Computed values

formula; space group; theory; volume [Å³ per atom]
NaHf8Cu4Si8As4Te2Se2Cl; P4/nmm; r²SCAN+rVV10; 18
TaNi; R-3m; DFT (r2SCAN); 14